a-In-Ga-O (cation ratio In:Ga = 1:5), In atom (bonded to 6 O; to 5 O without the defect; 3.66 Å from the defect) at an O vacancy (charge +2; the missing O was bonded to 3 Ga; nearest metals Ga at 1.8 Å, Ga at 1.9 Å, Ga at 3.3 Å, Ga at 3.5 Å and Ga at 3.6 Å); r2SCAN (remark: such values missed their lab check, which had only other elements; a learned potential made the glass; includes a lasting rearrangement of the glass); C_Q (e²qQ/h) of ¹¹⁵In: 160 MHz; electric-field-gradient (EFG) asymmetry η: 0.64
alpha-Al$_2$O$_3$, Cl$_{O}$–Si$_{Al}$ center, charge +1, spin 1/2, about C1 symmetry, nucleus: Si with 3 O at 1.68 to 1.73 Å and 1 Cl at 2.38 Å, part of the defect and with the most spin; r2SCAN on HSE06 geometries (remark: this charge is never the stable one; the isotropic part lacks core polarization); ²⁹Si isotropic hf coupling (A$_{xx}$ + A$_{yy}$ + A$_{zz}$)/3: -2236 MHz; ²⁹Si dipolar hyperfine coupling T (A∥ = a$_{iso}$ + 2T): -51.5 MHz
exchange reaction TiH$_2$Cl$_2$(g) + SiH$_4$(g) → TiH$_3$Cl(g) + SiH$_3$Cl(g); collision-limit rate theory on ωB97M-V//ωB97X-D3(BJ) (remark: not checked against measurements; no saddle was found, and the real rate may be far lower; the pair may lose H2 instead; one step's saddle wasn't found in DFT); base-10 logarithm of an upper limit to the limiting high-pressure rate constant k$_∞$ in cm³ molecule⁻¹ s⁻¹ at 100 °C: -25.1; base-10 logarithm of an upper limit to the limiting high-pressure rate constant k$_∞$ in cm³ molecule⁻¹ s⁻¹ at 200 °C: -21.6; base-10 logarithm of an upper limit to the limiting high-pressure rate constant k$_∞$ in cm³ molecule⁻¹ s⁻¹ at 300 °C: -19.3; base-10 logarithm of an upper limit to the limiting high-pressure rate constant k$_∞$ in cm³ molecule⁻¹ s⁻¹ at 400 °C: -17.7
reaction Co(CH3CH(CH2)CH3)(tmeda)Cl* + H* → Co(tmeda)Cl* + CH3CH(CH3)CH3* on Al/Co-terminated CoAl(110), tmeda: tetramethylethylenediamine; harmonic transition-state theory on rev-vdW-DF2 (remark: this method missed its lab check on barriers; a bond is so stretched that an adsorbate may be little more than its pieces; the program warned about an electronic state; the barrier may be far too high, as the path may not begin at the reactant's lowest pose; the path may not begin at the reactant's pose); log10 of the forward rate coefficient in s⁻¹ per surface site at 200 °C, for unit coverages of the reactants: 1.8; log10 of the forward rate coefficient in s⁻¹ per surface site at 300 °C, for unit coverages of the reactants: 3.8; log10 of the forward rate coefficient in s⁻¹ per surface site at 400 °C, for unit coverages of the reactants: 5.2
a-Ga-Zn-O (cation ratio Ga:Zn = 1:2), O atom (bonded to 1 Ga and 3 Zn; 2.90 Å from the defect) at interstitial H (charge -1; as a hydroxyl; nearest metals Zn at 2.4 Å, Zn at 2.4 Å, Ga at 2.5 Å, Zn at 2.9 Å and Zn at 3.1 Å); r2SCAN (remark: not checked against measurements; a learned potential made the glass; metals trap two of the electrons, and in HSE06 such forms are almost never as stable as charge +1; includes a lasting rearrangement of the glass; without the cell's charged background, about 0.2 eV higher per unit of positive charge; with the core hole its sign may differ); O 1s XPS binding energy shift (initial-state approximation) referenced to the mean of all O sites in the defect-free film: 0.43 eV; initial-state contribution to the O 1s binding energy shift, referenced to the same atom with no defect present: 0.08 eV
*PtHF$_5$ → *PtF$_5$ + *H over Pt(111); harmonic transition-state theory on rev-vdW-DF2 (remark: this method missed its lab check on barriers; the path may rise further; only an estimate, as no saddle converged; further bonds break past the saddle); log10 k$_f$(200 °C) in s⁻¹: 1.7; log10 k$_f$(300 °C) in s⁻¹: 3.5; log10 k$_f$(400 °C) in s⁻¹: 4.8; log10 of the reverse rate constant in s⁻¹ at 300 °C, per site at unit coverages: 1.1
4H-SiC, B$_{C}$–P$_{Si}$ center, 4H polytype, charge +1, spin 1/2, on the quasi-cubic site of C and the quasi-cubic site of Si, about C1 symmetry, nucleus: Si with 3 C at 1.88 to 1.90 Å and 1 B at 1.95 Å, 1.95 Å from the atom with the most spin; r2SCAN on HSE06 geometries; net spin within the atom's Voronoi cell: 0.000 electrons
gas-phase ion-pair formation e⁻ + LaH(NMe2)2 → La(NMe2)2⁺ + H⁻ + e⁻; r2SCAN-D4//ωB97X-D3(BJ) (remark: not checked against measurements); E$_{th}$ (thermochemical, 0 K): 6.73 eV
otherwise H-covered Si(110), band of the umbrella of CH3 bonded to Si (one mode per cell) at the reacting site after the step SiH3CH3(g) → SiH2CH3* + H* (at two bonded surface atoms (bare Si and bare Si)), 1.3 nm² cell; r2SCAN+rVV10 (remark: not checked against measurements; the product may have lower forms); absolute IR intensity A per cell (E-field perpendicular to the surface): 3.2 km/mol
a-In-Zn-O (cation ratio In:Zn = 5:1), O atom (of those within 4 Å) whose 1s level changes most at interstitial H (charge -1); HSE06 on r2SCAN geometries (remark: such values missed their lab check; a learned potential made the glass; some sites aren't minima in HSE06; some sites include a lasting rearrangement of the glass; most sites probably have a lower form); ⟨abs(C_Q)⟩ of ¹⁷O over 7 sites bonded to 4 In: 2.97 MHz
otherwise Cl-covered Ge(001)-2×1, band of the rock of SiH3 bonded to Ge (2 modes per cell) at the reacting site after the step SiH4(g) → SiH3* + H* (at the two atoms of one dimer (bare Ge and bare Ge)), 2.6 nm² cell; PBEsol (remark: not checked against measurements; the product may have lower forms; rough, from few k-points); in-plane IR intensity per cell (x + y): 32 km/mol
hydroxylated α-cristobalite SiO$_2$(101) (single silanols, 4.9 OH/nm²), band of the antisymmetric C-H stretch of CH3 bonded to Al (6 modes per cell) at the reacting site after the step O-SiMe3* + [AlMe2(OiPr)]2 → O-Al2Me3(OiPr)2* + SiMe4 (earlier: SiMe3(NMe2) binds at O-H and loses NMe2 as HNMe2), 1.6 nm² supercell; PBEsol (remark: the product may have lower forms); mean internuclear distance r of the bonds taking part in the stretch: 1.106 Å
NH$_2$NH on Mo(321) with preadsorbed ethylbenzene (1.2 molecules/nm²), 1.67 nm² cell, PhEt: ethylbenzene; rev-vdW-DF2 (remark: this method missed its lab check on clean surfaces; the clean surface's cell may differ in width); adsorption energy relative to that on the clean surface (positive = destabilized): 0.09 eV
borosilicate glass with four B to 15 Si (modelled as Si30B8O72), reaction Si-O + H2 → Si-H + H-O of one molecule with one Si-O bond, at one 1.62 Å bond picked for a low transition state, with the attacked Si bonded to 4 O, and the leaving O to 1 B and 1 Si at an angle of 136° to the bond, in the product; r2SCAN+rVV10 (remark: the glass is a bond-switching model); attacked-Si Bader charge: 3.12 e; net Bader charge on the departing O: -1.44 e; net atomic charge of the molecule's attacking H from Bader analysis: -0.66 e; Bader charge q(H) of the transferred atom: 0.64 e
amorphous Ta2O5 with 4.7 OH per nm², N atom (in C8H19N2Ta; bonded to C and Ta) of the adsorbed product of the step O-H* + O-Ta(NtBu)(NEt2)2* → (O)2Ta(NtBu)(NEt2)* + HNEt2 (earlier: Ta(NtBu)(NEt2)3 binds at O-H and loses NEt2 as HNEt2), coverage 0.79 per nm²; PBEsol ΔSCF on r2SCAN+rVV10 geometries (remark: not checked against measurements; one small patch, and a learned potential made the glass; the surface is metastable, as it has a lower form; the product may have lower forms); core-level N 1s binding-energy shift (relative to N bonded to C and Ta in gaseous Ta(NtBu)(NEt2)3): -0.57 eV
reaction AlI3* → AlI2* + I* on Al-terminated θ-CuAl2(001) precovered with 1.1 iPr-amd per nm², 1.83 nm² cell, iPr-amd: N,N'-diisopropylacetamidinate; optB88-vdW//rev-vdW-DF2 (remark: the same calculation in rev-vdW-DF2 missed its lab check on clean surfaces' barriers; the surface itself rearranges; the layer rearranges into a higher form than its reference, and a lower one may exist); activation energy (E$_a$) relative to the adsorbed reactant state: 0.25 eV; transition-state energy relative to the gas-phase reactant: -2.36 eV
Si$_{0.5}$Ge$_{0.5}$(100)-2×1 with one H saturating the dangling bond of each dimer atom, etch step (*Si)2(*SiH)Ge(OH) + H2O(g) + H2O(g) → (*Si)2Ge(OH)2 + *SiH2 + H2O(g) (H2O breaking the Ge-Si dimer bond, with a second H2O as the proton's relay), cleavage of the 2.46 Å bond of the Ge initially coordinated by O at 1.81 Å and Si at 2.40, 2.41 and 2.46 Å, cell area 1.22 nm²; transition-state theory on r2SCAN+rVV10 (remark: this method missed its lab check on barriers; a lower path may exist; one random arrangement of the alloy; the saddle may be that of another motion); log10(k/s⁻¹) for barrier crossing from the adsorbed state at 25 °C: -13.6; log10(k/s⁻¹) for barrier crossing from the adsorbed state at 250 °C: -2.6; log10(k/s⁻¹) for barrier crossing from the adsorbed state at 600 °C: 3.2
amorphous In-Ga oxide (In:Ga = 3:1), In atom (bonded to 5 O; to 6 O without the defect; 3.42 Å from the defect) at an O vacancy (charge +2; the missing O was bonded to 2 In and 1 Ga; nearest metals In at 2.3 Å, Ga at 2.3 Å, In at 2.4 Å, Ga at 3.2 Å and In at 3.4 Å); r2SCAN (remark: not checked against measurements; a learned potential made the glass; includes a lasting rearrangement of the glass; without the cell's charged background, about 0.2 eV higher per unit of positive charge; with the core hole its sign may differ); In 1s XPS binding energy shift (initial-state approximation) referenced to the mean of all In sites in the defect-free film: 0.55 eV; initial-state contribution to the In 1s binding energy shift, referenced to the same atom with no defect present: 0.30 eV
the second intermediate in the aqueous cleavage of the Si-O bond of SiF3-OGa(OH)2(H2O) (a cluster model of a silicate of Ga) by HF with H3O⁺, 3 further explicit waters, etchant at 1 mol/L, its parts already together, associative path; at this point: adduct; B3LYP-D4/C-PCM; internuclear distance of the scissile Si–O bond to the leaving group: 1.693 Å
a-In-Ga-O (cation ratio In:Ga = 1:2), O atom (bonded to 3 Ga; 3.88 Å from the defect) at interstitial H (charge -1; as H on metal; nearest metals Ga at 1.6 Å, Ga at 2.0 Å, Ga at 2.9 Å, Ga at 3.0 Å and In at 3.1 Å); LAK on r2SCAN geometries (remark: such values missed their lab check; a learned potential made the glass; usually not the lowest form at this charge); oxygen-17 quadrupolar coupling C_Q: 6.08 MHz
F-43m InSb containing 2.3×10²⁰ cm⁻³ of Sn_In defects (1.56% of In sites), periodic impurity array (q = 0), undoped r2SCAN+rVV10 latt. params., w/o SOC; TASK on r2SCAN geometries (remark: not checked against measurements); n/N$_D$: 1
(111)-oriented SrF$_2$ surface, reaction Sr(NMe2)* + F* + Ga(NMe2)3(g) → Sr(NMe2)2* + GaF(NMe2)2(g) at a top Sr atom (originally bonded to 7 F), surface unit cell of 1.29 nm²; RPBE//r2SCAN+rVV10 (remark: not checked against measurements); energy change on ligand uptake: 1.80 eV
BHN(C(CH$_3$)(NCH$_3$))(CH$_3$)* + H* formation from BH$_2$N(C(CH$_3$)(NCH$_3$))(CH$_3$)* on a (0001)-oriented Co surface; harmonic transition-state theory on r2SCAN+rVV10//rev-vdW-DF2 (remark: the same calculation in rev-vdW-DF2 missed its lab check on barriers; a lower, chelated state may have been missed); log10 k$_f$(200 °C) in s⁻¹: 8.9; log10 k$_f$(300 °C) in s⁻¹: 9.7; log10 k$_f$(400 °C) in s⁻¹: 10.2
amorphous In-Ga-Zn-O (In:Ga:Zn = 1:1:4), O atom (neighbours Zn at 1.90 Å (which has 4 O), Zn at 1.95 Å (4 O), Zn at 1.97 Å (4 O), Zn at 2.10 Å (4 O); 3.32 Å from the defect) at an O vacancy with one H 2.2 Å away (charge 0; as H on metal; the missing O was bonded to 4 Zn; the metals nearest to the vacant site are Zn at 1.5 Å, Zn at 2.3 Å, Zn at 2.9 Å, Zn at 3.1 Å and Zn at 3.2 Å); HSE06 on r2SCAN geometries (remark: a learned potential made the glass; it may ionize in a larger cell; this form is never the stable one in HSE06); s contribution to the local spin moment in the PAW sphere: 0.006 electrons; n$_p$↑ − n$_p$↓ within the atomic PAW sphere: 0.029 electrons
Si–Ge bond cleavage in Si(GeH$_3$)(SiH$_3$)(OH)-GeH$_3$ (a cluster model of SiGe) by HF in aqueous solution, 1 M etchant, 3 more waters treated explicitly, associative channel; PBE0-D3(BJ)/SMD//B3LYP-D4 (remark: this method missed its lab check; in ωB97M-V/SMD it lies below a neighboring minimum, so is no barrier from that side); ΔG‡(TS1) relative to separated reactants (Si–F formation + 2 H transfers, 25 °C): 57.6 kJ/mol
hydroxylated wurtzite ZnO(0001), with 5.6 bridging OH per nm², surface O atom (bonded to H and Zn; accepting an H bond from N, accepting an H bond from O; 0.6 Å above the adsorbate-free surface's top heavy atom; one of 2 alike) beside intact adsorbed NH3, coverage 0.92 per nm²; r2SCAN on r2SCAN+rVV10 geometries (remark: the slab has an unscreened polarization field; a bond of the surface opens); atoms-in-molecules (AIM) charge on O in the ground state: -1.30 e; Bader charge of O with the core hole (hole charge included): -0.78 e
baddeleyite (ZrO$_2$), Mg$_{Zr}$–Ta$_{Zr}$ center, charge 0, spin 1/2, about C1 symmetry, nucleus: Zr with 7 O at 2.03 to 2.27 Å, 2.2 Å from the atom with the most spin; r2SCAN on HSE06 geometries (remark: this charge is never the stable one); ⁹¹Zr nuclear quadrupole coupling constant (NQCC): 15.7 MHz; net spin within the atom's Voronoi cell: -0.014 electrons
hafnon (HfSiO$_4$), F$_{O}$–Y$_{Hf}$ center, ground-state structure at each charge state q; HSE06 (remark: the supercell may bias an open shell's anisotropy; not checked against measurements); thermodynamic transition level ε(+1/0) relative to the valence band maximum at a hydrostatic volumetric strain of -1.5%: 0.007 eV; thermodynamic transition level ε(+1/0) relative to the valence band maximum at a hydrostatic volumetric strain of +1.5%: 0.058 eV; CTL (+1/0) referenced to the valence band edge, +2% in-plane biaxial strain on (001): 0.111 eV; thermodynamic transition level (+1/0) relative to the valence band maximum, uniaxial stress along [100] giving -1% strain, energetically preferred orientation: 0.034 eV; thermodynamic transition level (+1/0) relative to the valence band maximum, uniaxial stress along [100] giving +1% strain, energetically preferred orientation: 0.076 eV
amorphous HfO$_2$/amorphous InGaZn$_4$O$_7$ heterostructure, Zn atom (bonded to 4 O at 1.93 to 2.03 Å; 2.7 Å from the defect's centre; 0.3 Å into the amorphous HfO2 from the interface) at an O vacancy (charge +2; 2.0 Å into the amorphous InGaZn4O7 from the interface) in a stack; PBEsol ΔSCF on HSE06 geometries (remark: atoms' shifts narrowly missed their lab check; one small model of the interface; includes a wider rearrangement of the stack; atoms move off their sites; includes this model's interface dipole); Zn 2p CLS vs. mean BE inside defect-free a-InGaZn$_4$O$_7$: 0.29 eV; initial-state term of the Zn 2p XPS chemical shift, measured from the mean peak position within the amorphous InGaZn$_4$O$_7$ layer of the model without the defect: 0.37 eV; Zn 2p binding energy shift arising from final-state effects, relative to the average line inside the amorphous InGaZn$_4$O$_7$ in the absence of the defect: -0.08 eV
amorphous In-Ga-Zn-O (In:Ga:Zn = 4:1:1), Ga atom (bonded to 4 O; 2.85 Å from the defect) at interstitial H (charge +1; as a hydroxyl; nearest metals Zn at 2.4 Å, Zn at 2.5 Å, In at 2.6 Å, Ga at 2.6 Å and Ga at 2.8 Å); LAK on r2SCAN geometries (remark: such values missed their lab check; a learned potential made the glass; the sign means little, as η is near 1); ⁷¹Ga C_Q: 11.4 MHz
the aqueous cleavage of the Si-Si bond of Si(OH)3-SiH(SiH3)2 (a cluster model of silicon) by HF2⁻, 3 further explicit waters, etchant at 1 mol/L, associative path; r2SCAN-D4/SMD//B3LYP-D4 (remark: this method missed its lab check); overall free-energy barrier ΔG‡ (25 °C, largest climb from the reactants or any earlier minimum): 44.9 kJ/mol; decadic logarithm of the Eyring–Polanyi rate per bond in s⁻¹ at 25 °C with etchant at 1 mol dm⁻³: 4.9
beta-Si$_3$N$_4$ [P6$_3$/m, #176], Mg$_{Si}$–Si$_{N}$ center, charge -2, spin 1/2, on the N site with 3 Si at a mean 1.74 Å, about Cs symmetry, nucleus: Si with 2 Si at 2.21 Å and 1 Mg at 2.46 Å, part of the defect and with the most spin; HSE06 (remark: the isotropic part lacks core polarization); weakest principal silicon-29 hyperfine coupling: 18.9 MHz; middle principal silicon-29 HFC value by magnitude: 22.6 MHz; largest-magnitude principal value of the ²⁹Si hyperfine tensor: -195 MHz